Computed values

Formula & Symmetry & Theory & Remark & Result \\
\hline
SnGeSSe$_3$ & P3m1 & r2SCAN+D3(BJ) & - & cell length a 3.671 Å; unit cell dimension c 24.40 Å \\
Nb$_3$C$_2$ & R-3c & DFT (PBEsol) & without LO-TO splitting & maximum zone-center phonon frequency (no LO-TO splitting) 672 1/cm \\